Computed values

Crystal	Symmetry	Case	Method	Remark	Calculated band gap [eV]	measured
antiperovskite Mn3PtN	Pm-3m	-	revTPSS	not the ground state	0.00	-
La3 P4 Sn1	Pm-3m	-	HSE	-	0.00	-
Au1 Zn1	P4/nmm	-	optB88-vdW	-	0.00	Au1 Zn1 (CsCl type, Pm-3m): band gap 0 eV (a metal, no gap)
As1 Bi1 K2 Na4	Pmm2	-	Hartree-Fock	-	4.43	-
Hf1 Ru1 Si2 Ti1	I-4m2	-	PBEsol+SOC	-	0.00	-
Ru1 Ti2 Zn1	P4/mmm	-1% [001] uniaxial strain	HSE	-	0.00	-
anatase TiO2	-	-	HSE	-	3.62	band gap 3.2 eV (anatase, bulk)
Cs2Pd3Se4	Fmmm	-	DD-r2SCANH	-	2.10	-
Zr2PdAl3	R-3m	-	r2SCAN-L	-	0.00	-
Ir1 Li1	P-6m2	-	AM05	-	0.00	-
InAlPAs	P3m1	-	r²SCAN	-	1.70	-
InGa3P4	Pm	at 1.5 GPa	MVS	-	1.91	-
BeCuAgSnTe4	I-4	-	HSE	-	0.82	-
Ca6 Ga1 In1 O2	Fm-3m	-	HSE12s	-	0.00	-
Cu3 In1 O6 Y2	C2/m	pressurized to 12 GPa	DFT-LDA	-	2.16	-
Hf1 S1 Se3 Sn1	Cm	-	evGW0@r2SCAN	-	1.56	-
ordered ZnS0.25Te0.75	Pmm2	-	MS0	-	1.27	-
O6 Sb1 Sc1 Sr2	I4/m	(110)-plane biaxial strain: +0.8%	TASK	-	4.81	-
CaNi3Al2	P6/mmm	at 8 GPa	HSE	-	0.00	-
Cs2GeCl2I2	I4/mmm	on the lattice of Cs2SnCl2I2	HSE	-	2.42	-
BaMg2S3	P-3m1	-	PBE0	-	3.27	-
orthorhombic WO3	Pbcn	pressurized to 9 GPa	HSE	doubtful: two programs disagree under PBEsol	2.95	WO3 (P21/c) at ambient pressure: band gap 2.7 eV
Al3 Ga1 In2 P6	P3m1	-	HSE	-	2.01	-
VSnS3Se	Pm	-	HISS	-	0.00	-